| compound | symmetry | case | functional | remark | specific surface energy [J/m^2] |
|---|---|---|---|---|---|
| KInTe2 | I4/mcm, tetragonal | (301) slab | r²SCAN | - | 0.27 |
| Sc2Fe3Si | P63/mmc, hexagonal | (20-23) slab | r²SCAN | - | 2.10 |
| W3MnB4 | Pmm2, orthorhombic | (013) slab | r²SCAN | - | 2.81 |
| Sr2GeTe2S2 | P21/m, monoclinic | (010) slab | r²SCAN+rVV10 | - | 0.46 |
| Mg2BiN | R-3m, rhombohedral | (10-14) slab | r²SCAN | - | 0.69 |
| La3Zn3Ge2SbO14 | P321, trigonal | (12-31) slab | r²SCAN | perhaps lowered by a distortion | 1.11 |
| ordered W0.5Mo0.5 | Cmmm, orthorhombic | (110) slab | r²SCAN | - | 3.44 |
| Ta3O7F | Cmm2, orthorhombic | (100) slab | r²SCAN | - | 0.69 |
| Ga2S5 | C2/m | (11-2) surface | r²SCAN+rVV10 | perhaps lowered by a distortion | 0.19 |
| SrRu2O6 | P-31m | (10-11) surface | r²SCAN | - | 0.87 |
| Ta5W3 | P4/mmm | (110) surface | r²SCAN+rVV10 | - | 3.21 |
| chalcopyrite AgInSe2 | - | (110) slab | r²SCAN+rVV10 | - | 0.45 |